DFT results

crystal, symmetry, expt., functional, calculated direct band gap [eV]
SnS, R3m, "SnS (orthorhombic, Pnma): smallest direct gap = 1.3 eV", HSE06, 0.28
β-MgCl2, P-3m1, MgCl2 (R-3m): band gap = 9.2 eV, HSE06, 6.95